HSE06 predicts that Mn on Ga's site next to interstitial N in wurtzite GaN in P63mc (charge -1, spin 2, about Cs symmetry, nucleus: Ga with 4 N at 1.92 to 1.96 Å, 3.07 Å from the atom with the most spin, mean of 2 alike) (remark: the isotropic part lacks core polarization) has an A_iso(⁶⁹Ga) of 8.06 MHz and an axial hyperfine coupling constant b of ⁶⁹Ga (with A∥ = a + 2b) of 0.77 MHz.